Simulation summary

r²SCAN+rVV10 predicts that C2/m tantalum ditelluride (20-1)/Fm-3m ytterbium(111) has a work per unit area to separate the interface into two free surfaces of 1.90 J/m^2 and a shortest film–substrate distance of 3.11 Å.